First-principles data

## RbO2 (space group Immm)
r²SCAN, under hydrostatic pressure results
bulk modulus under hydrostatic pressure: 23.3 GPa